Simulation summary

* a-Al2O3 (7.2 OH/nm²), GaCl3 adsorbed on a full inhibitor layer of (dimethylamino)trimethylsilane (bound by SiMe3(NMe2) + H* → SiC3H9* + C2H7N; 2.7 per nm²), 1.11 nm² cell: r2SCAN+rVV10 (remark: one patch of a glass that a learned potential made; the slab has a lower form) minimum Cl(molecule)–H(surface) distance 2.24 angstrom, minimum Cl(molecule)–Al(surface) distance 2.50 angstrom, minimum Ga(molecule)–O(surface) distance 1.92 angstrom, height of the precursor's Ga relative to the undisturbed layer's topmost non-H atom -1.3 angstrom, net Bader charge on the adsorbed molecule -0.12 e
* non-crystalline Si3N4 with 4.3 surface NH2 and 4.3 surface NH per square nanometer, HfCl4 adsorbed on a full inhibitor layer of 2,2,6,6-tetramethyl-3,5-heptanedione (enol) (bound by Hthd + NH2* → C11H19O2* + NH3; 1.7 per nm²), less one molecule per cell,, 1.16 nm² cell: r2SCAN+rVV10 (remark: one patch of a glass that a learned potential made; the reference layer relaxed to a lower form; the slab has a lower form) minimum Cl(molecule)–H(surface) distance 2.51 angstrom, minimum Hf(molecule)–N(surface) distance 2.34 angstrom, height of the precursor's Hf relative to the undisturbed layer's topmost non-H atom -3.0 angstrom, net Bader charge on the adsorbed molecule -0.17 e